Computed values

formula, symmetry, functional, remark, result, experiment
half-Heusler TiNiGe, F4̄3m, "HSE06 with spin-orbit coupling where it matters, over all directions", -, electron effective mass 0.68 m_0, -
(001) LaInSe₂ surface, Amm2, r²SCAN+rVV10, may be polar, surface formation energy 0.7 J/m², -
Mg3As2, Fdd2, r²SCAN+rVV10, -, volumetric mass density 3.23 g/cm3; formation energy ΔE_cp relative to the most competing phases 64 meV/atom; cohesive energy 3.03 eV atom⁻¹, "Mg3As2 (Mn2O3 type, Ia-3): density = 3.148 g/cm³"
BaOs₂Si₂, Pnma, DFT (r2SCAN), -, bulk modulus B_0 127 GPa, -